Simulation summary

1. CH₂C(C)CCCH(ads) on Ru(10-15): rev-vdW-DF2 Bader net charge Q_ads -1.33 e, ΔΦ (after minus before adsorption) at one adsorbate per 1.35 nm² -0.24 eV, upper end of the adsorbate's harmonic vibrational spectrum 3026 1/cm